First-principles data

crystal	symmetry	system	theory	remark	result
Li2GeTeO6	#146	-0.5% isotropic strain within the (11-20) plane	GGA-PBE	-	energy relative to the unstrained structure 0.624 meV atom⁻¹; mean in-plane stress (negative in compression) -1.631 GPa
ordered Sn0.5Ge0.5Sb2Te4	-	2D form, in-plane uniaxial ε = -0.8%, ⊥ shortest lattice translation	GGA-PBE	doubtful	VBM depth below vacuum 5.05 eV
MgZnO2	P-3m1	-	GGA-PBEsol	-	ΔHf -2.10 eV atom⁻¹
ordered Sb2S1.5Se0.5Te	-	2D form, in-plane uniaxial ε = -1.2%, ⊥ shortest lattice translation	HSE06@PBE	doubtful	conduction band minimum below the vacuum level 4.21 eV
Zn4InGaO7	#194	-	SevenNet-0 (machine-learned potential)	-	ΔHf -1.58 eV atom⁻¹
ordered Sc0.4In0.2Ga0.4N	#166	-	GGA-PBEsol	-	me* 0.33 mₑ
InAlN2	R3m	-	r²SCAN	-	calculated density 5.455 g/cm^3; mean nearest-neighbour distance 1.949 Å; cell parameter a 3.302 Å; unit cell dimension c 16.43 Å; ⟨d⟩ from the Al site to its 4 NNs 1.953 Å
1T-titanium(IV) selenide	-	-3.6% isotropic strain within the (0001) plane	PBE+D3(BJ)	-	(0001) out-of-plane strain 2.358 %
In5ScN6	#8	-	PET-OMAD-S (machine-learned potential)	-	ΔHf -0.30 eV atom⁻¹
zeta-dimanganese nitride	-	-	GGA-PBE	-	magnetization M 1.36 Bohr magnetons per atom
SrCaZr2O6	P4/mmm	-	GGA-PBE	-	me* 0.49 mₑ
HfZrO4	Pc	-	SevenNet-l3i5 (machine-learned potential)	-	volume per atom 11.5 A^3/atom
ordered AlP0.5As0.5	#8	uniaxial strain ∥ [100]: -0.5%	LAK	doubtful: it includes the strain energy of another functional's geometry	energy relative to the unstrained structure 0.961 meV atom⁻¹
CsLaTe2	#166	-	HSE06@PBE	-	calculated bandgap energy 2.13 eV
ScGe2SbTe5	P3m1	-	PBE+rVV10L	-	hole effective mass (harmonic mean over directions) 0.177 mₑ
rocksalt lanthanum monotelluride	#225	-	SevenNet-l3i5 (machine-learned potential)	without LO-TO splitting	ω_max(Γ) 117 1/cm
ScGa2In3N6	#12	-	rSCAN	doubtful: it includes the strain energy of another functional's geometry	ΔHf -0.33 eV atom⁻¹
ZrTa4C5	#166	-2% isotropic strain within the (0001) plane	SevenNet-l3i5 (machine-learned potential)	-	volume per atom 11.3 A^3/atom
TaSi2C3	#156	-	PET-MAD-S 1.6 (machine-learned potential)	-	volume per atom 11.6 A^3/atom
AsAlN2	P3m1	-	GGA-PBEsol	-	density of states within about 0.2 eV of the Fermi energy 0.340 states/eV per atom
GaAl2N3	#156	-1% isotropic strain within the (11-20) plane	GGA-PBEsol	-	static k value 8.9
ordered Ta0.5Nb0.5MoP2	#156	shear strain of +5.4% between the [1-100] and [0001] directions	r²SCAN	-	density of states within about 0.2 eV of the Fermi energy 0.438 states/eV per atom
LiGaSSe	-	2D form	HSE	-	calculated bandgap energy 0.00 eV
Sm2Fe2In	#127	-	GGA-PBE	-	cell parameter a 7.253 Å; unit cell dimension c 4.145 Å